crystal & symmetry & case & theory & computed direct band gap [eV] \\
\hline
ordered AlP$_{0.25}$As$_{0.75}$ & Amm2 & at 2 gigapascals & HSE & 2.058 \\
Ga5PAs3Sb & R3m & - & HSE12s & 0.500 \\
BaAg2TiF8 & P2/m & - & HSE & 3.806 \\
Pb$_{3}$MgSe$_{2}$Te$_{2}$ & R3m & - & r²SCAN & 1.038 \\